| formula | space group | functional | result |
|---|---|---|---|
| YZrFe6B4 | Pmmm | r²SCAN | computed Eg 0.00 eV |
| Cu3AsTe4 | I-42m | r2SCAN+rVV10 | bulk modulus K 60 GPa |
| Sc3Ta2NbC6 | C2/m | r²SCAN | CIE 1976 lightness 73; CIELAB a* (+ red, − green) -1; CIE b* 4; C*ab 5 |
| Hf2ZrZn3 | P4/mmm | r²SCAN | imaginary part of the interband dielectric function at 0.5 eV 45; imaginary part of the interband dielectric function at 0.75 eV 37; imaginary part of the interband dielectric function at 1 eV 30; imaginary part of the interband dielectric function at 1.25 eV 24; imaginary part of the interband dielectric function at 1.5 eV 28; imaginary part of the interband dielectric function at 2 eV 27 |